First-principles data

Q: What does r2SCAN with half a core hole give for an O atom (neighbours Ga at 1.83 Å (which has 4 O), In at 1.99 Å (4 O), Zn at 2.04 Å (4 O); 2.85 Å from the defect) at an O vacancy (charge 0; the missing O was bonded to 2 In and 1 Zn; nearest metals In at 1.8 Å, Zn at 2.1 Å, In at 2.5 Å, Ga at 3.1 Å and Ga at 3.6 Å) in low-density a-InGaZnO4 (ρ = 5.24 g/cm³) (1 eV broadening, energy scale calibrated to ZnO's measured peak) (remark: not checked against measurements; a learned potential made the glass)?
A: The cross section at the 1st of 4 maxima in the O K-edge NEXAFS spectrum is 0.48 Mb, the O K-edge XANES peak height (absolute cross section, 2nd of 4 peaks) is 1.07 Mb, the photoabsorption cross-section σ at the 3rd of 4 O K-edge peaks is 0.80 Mb and the cross section at the 4th of 4 maxima in the O K-edge XANES is 0.75 Mb.